First-principles data

## MgMo2Si2 (P4/mbm), Ti substituting for Mo, 1 in 12
DFT-PBEsol results
substitution energy: -0.6 eV

## gallium(II) sulfide (GaS) (R-3m, no. 166), Li substituting for S, 1-in-14 replacement
r2SCAN+D3(BJ) results
cell parameter a: 3.552 Å
change in average atomic volume: -2.034 %

## LaZnAl (Pnma)
DFT-PBEsol results
DOS within ~0.4 eV of E_F: 0.584 states/eV per atom

## LiAlH4 (I41/a), (001) surface, 10.4 Å film
PET-OMAD-S (machine-learned potential) results
surface formation energy: 0.2 J m⁻²

## SnGe3Se3Te (R3m, no. 160)
SevenNet-l3i5 (machine-learned potential) results
min. optical phonon freq. at Γ (imag. as negative): 33.34 1/cm

## Sc3CoAu2 (P4/mmm, no. 123), Zr substituting for Sc (13-fold site), 1-in-12 replacement
DFT-PBEsol results
DOS within ~0.4 eV of E_F: 0.776 states/eV per atom
degree of spin polarisation around E_F: -0.96 %
maximum local spin moment: 0.757 μ_B

## Co2FeAl (Fm-3m, no. 225), vanadium substituting for Al, V doping level: 25%
v2-sregTM results
DOS within ~0.4 eV of E_F: 0.567 states/eV per atom
degree of spin polarisation around E_F: -1.46 %
total magnetic moment per cell: 21.3 μ_B
maximum local spin moment: 2.842 μ_B

## Co2NiSi3, (11-20) film, approximately 8 Å thick, {110} in cubic notation, with iridium replacing the outermost cobalt
DFT-r2SCAN results
DOS within ~0.2 eV of E_F: 0.470 states/eV per atom